Computed values

## dicobalt hexacarbonyl tert-butylacetylene adsorbed on hydroxylated monoclinic ZrO2(-111), with 4.5 bridging OH per nm², coverage 0.75 per nm², intact
r²SCAN+rVV10 results
remark: at best metastable, as a reacted form is lower in r2SCAN+rVV10
shortest adsorbate–surface O–Zr distance: 2.71 Å
length of the shortest O-H···O H-bond, measured from the surface H atom to the acceptor: 2.00 Å
largest Co-C bond length change, adsorbed minus free molecule: -0.021 Å